Calculated properties

Q: What does r²SCAN with half a core hole give for the mean spectrum of 64 random O atoms in a-InGaZnO₄ at a low density of 5.24 g/cm³ (non-defective, convolved with a 1 eV broadening function, energies calibrated using the peak observed for ZnO) (remark: such values missed their lab check; a learned potential made the glass)?
A: The onset of the O K-edge absorption (where the cross-section reaches 0.25 Mb) is 531.98 eV, the centroid of the O K-edge absorption (over 528 to 548 eV) is 538.85 eV and the peak energy of the O K-edge absorption (the only peak) is 536.8 eV.

Q: What does r²SCAN with a full core hole give for an O atom (neighbours Ga at 1.84 Å (which has 4 O), Ga at 1.85 Å (4 O), Ga at 2.01 Å (5 O)) in amorphous gallium zinc oxide with an atomic Ga:Zn ratio of 1:1 (undefected host, quenched structure no. 2, broadening width 1 eV, energies corrected to reproduce the experimental peak in ZnO) (remark: such values missed their lab check; a learned potential made the glass)?
A: The onset of the O K-edge absorption (where the cross-section reaches 0.25 Mb) is 533.11 eV, the centroid of the O K-edge absorption (over 528 to 548 eV) is 538.83 eV and the peak energy of the O K-edge absorption (the only peak) is 534.9 eV.

Q: What does r²SCAN with half a core hole give for an O atom (neighbours In at 1.99 Å (which has 5 O), In at 2.07 Å (5 O), In at 2.11 Å (5 O)) in amorphous indium zinc oxide with an atomic In:Zn ratio of 5:1 (undefected host, quenched structure no. 2, broadening width 1 eV, energies corrected to reproduce the experimental peak in ZnO) (remark: such values missed their lab check; a learned potential made the glass)?
A: The onset of the O K-edge absorption (where the cross-section reaches 0.25 Mb) is 531.26 eV, the centroid of the O K-edge absorption (over 528 to 548 eV) is 538.60 eV, the peak energy of the O K-edge absorption (1st of 4 peaks) is 533.1 eV, the peak energy of the O K-edge absorption (2nd of 4 peaks) is 537.6 eV, the peak energy of the O K-edge absorption (3rd of 4 peaks) is 540.1 eV and the peak energy of the O K-edge absorption (4th of 4 peaks) is 544.7 eV.

Task: estimate the r²SCAN with a full core hole result for an O atom (neighbours Ga at 1.84 Å (which has 4 O), In at 2.04 Å (6 O), In at 2.28 Å (6 O)) in amorphous phase of In-Ga-Zn-O with 3:2:1 cation stoichiometry (undefected host, quenched structure no. 1, broadening width 1 eV, energies corrected to reproduce the experimental peak in ZnO) (remark: such values missed their lab check; a learned potential made the glass).
Answer: onset of the O K-edge absorption (where the cross-section reaches 0.25 Mb) 531.70 eV, centroid of the O K-edge absorption (over 528 to 548 eV) 538.19 eV, peak energy of the O K-edge absorption (1st of 2 peaks) 534.3 eV and peak energy of the O K-edge absorption (2nd of 2 peaks) 537.9 eV

Q: What does r²SCAN with half a core hole give for an O atom (neighbours Ga at 1.86 Å (which has 4 O), Ga at 1.89 Å (4 O), Zn at 1.99 Å (4 O); 2.47 Å from the defect) at an O vacancy (charge +2; the missing O was bonded to 2 Ga and 1 Zn; nearest metals Zn at 2.1 Å, Ga at 2.4 Å, Ga at 2.6 Å, Ga at 2.9 Å and Ga at 3.2 Å) in amorphous gallium zinc oxide with an atomic Ga:Zn ratio of 5:1 (broadening of 1 eV, energy axis shifted so the ZnO peak matches experiment) (remark: such values missed their lab check; a learned potential made the glass)?
A: The onset of the O K-edge absorption (where the cross-section reaches 0.25 Mb) is 532.81 eV, the centroid of the O K-edge absorption (over 528 to 548 eV) is 538.91 eV, the peak energy of the O K-edge absorption (1st of 2 peaks) is 535.7 eV and the peak energy of the O K-edge absorption (2nd of 2 peaks) is 542.0 eV.

Task: estimate the LAK with a full core hole on r²SCAN geometries result for an O atom (neighbours In at 2.11 Å (which has 5 O), In at 2.16 Å (5 O), In at 2.19 Å (6 O), In at 2.31 Å (6 O); 2.42 Å from the defect) at an O vacancy (charge 0; the missing O was bonded to 4 In; nearest metals In at 2.0 Å, In at 2.0 Å, In at 2.5 Å, In at 2.6 Å and In at 3.3 Å) in amorphous indium zinc oxide with an atomic In:Zn ratio of 2:1 (broadening of 1 eV, energy axis shifted so the ZnO peak matches experiment) (remark: such values missed their lab check; a learned potential made the glass; it may ionize in a larger cell; includes a lasting rearrangement of the glass).
Answer: onset of the O K-edge absorption (where the cross-section reaches 0.25 Mb) 531.31 eV, centroid of the O K-edge absorption (over 528 to 548 eV) 538.09 eV, peak energy of the O K-edge absorption (1st of 3 peaks) 533.2 eV, peak energy of the O K-edge absorption (2nd of 3 peaks) 537.3 eV and peak energy of the O K-edge absorption (3rd of 3 peaks) 539.6 eV

Task: estimate the r²SCAN with a full core hole result for an O atom (neighbours Zn at 1.93 Å (which has 4 O), Zn at 2.00 Å (4 O), In at 2.10 Å (5 O), Zn at 2.16 Å (5 O); 2.53 Å from the defect) at an O vacancy (charge +2; the missing O was bonded to 3 In and 2 Zn; nearest metals In at 2.5 Å, In at 2.5 Å, Zn at 2.5 Å, In at 2.6 Å and Zn at 2.7 Å) in amorphous indium zinc oxide with an atomic In:Zn ratio of 1:5 (broadening of 1 eV, energy axis shifted so the ZnO peak matches experiment) (remark: such values missed their lab check; a learned potential made the glass).
Answer: onset of the O K-edge absorption (where the cross-section reaches 0.25 Mb) 531.76 eV, centroid of the O K-edge absorption (over 528 to 548 eV) 538.30 eV, peak energy of the O K-edge absorption (1st of 2 peaks) 535.3 eV and peak energy of the O K-edge absorption (2nd of 2 peaks) 536.8 eV